Within r2SCAN+rVV10, the (001) surface plane of Li2CaSiO4 in I-42m is found to have an ionisation energy of 5.08 eV.
Within DFT-r2SCAN, TiCo7 intermetallic in Fm-3m is found to have a cell volume per atom of 11.3 Å^3/atom.